Ti₆BaO₁₃ [P1̄] / r2SCAN meta-GGA / rms displacement along one axis at 0 K (Ba) 0.040 Å / rms displacement along one axis at 0 K (Ti) 0.041 Å / rms displacement along one axis at 0 K (O) 0.055 Å
Tl3PS4 [Pnma] / r2SCAN+rVV10 / rms displacement along one axis at 0 K (Tl) 0.048 Å / rms displacement along one axis at 0 K (P) 0.051 Å / rms displacement along one axis at 0 K (S) 0.061 Å
TaNd₃O₇ [C222₁] / r2SCAN meta-GGA / rms displacement along one axis at 0 K (Nd) 0.032 Å / rms displacement along one axis at 0 K (Ta) 0.027 Å / rms displacement along one axis at 0 K (O) 0.058 Å
B2 MnV / r2SCAN meta-GGA / rms displacement along one axis at 0 K (V) 0.039 Å / rms displacement along one axis at 0 K (Mn) 0.040 Å
Fe₂Ca₂O₅ [Pnma] / r2SCAN+U / rms displacement along one axis at 0 K (Ca) 0.049 Å / rms displacement along one axis at 0 K (Fe) 0.040 Å / rms displacement along one axis at 0 K (O) 0.058 Å
Sr₂BaSb₂ [P3̄m1] / r2SCAN+rVV10 / rms displacement along one axis at 0 K (Ba) 0.045 Å / rms displacement along one axis at 0 K (Sr) 0.048 Å / rms displacement along one axis at 0 K (Sb) 0.043 Å
TaTlS₃ [Pnma] / r2SCAN meta-GGA / rms displacement along one axis at 0 K (Tl) 0.050 Å / rms displacement along one axis at 0 K (Ta) 0.036 Å / rms displacement along one axis at 0 K (S) 0.053 Å
CdPo [F4̄3m] / r2SCAN+rVV10 / rms displacement along one axis at 0 K (Cd) 0.052 Å / rms displacement along one axis at 0 K (Po) 0.042 Å
RhSrBaO₃ [C2/m] / r2SCAN meta-GGA / rms displacement along one axis at 0 K (Ba) 0.036 Å / rms displacement along one axis at 0 K (Sr) 0.039 Å / rms displacement along one axis at 0 K (Rh) 0.033 Å / rms displacement along one axis at 0 K (O) 0.060 Å
LiH₂C₅O₄ [P1̄] / r2SCAN meta-GGA / rms displacement along one axis at 0 K (Li) 0.084 Å / rms displacement along one axis at 0 K (H) 0.126 Å / rms displacement along one axis at 0 K (C) 0.059 Å / rms displacement along one axis at 0 K (O) 0.072 Å
Bi₂Ba₄O [I4mm] / r2SCAN+rVV10 / rms displacement along one axis at 0 K (Ba) 0.043 Å / rms displacement along one axis at 0 K (Bi) 0.038 Å / rms displacement along one axis at 0 K (O) 0.070 Å
CoNbP [Pnma] / r2SCAN meta-GGA / rms displacement along one axis at 0 K (Nb) 0.032 Å / rms displacement along one axis at 0 K (Co) 0.038 Å / rms displacement along one axis at 0 K (P) 0.042 Å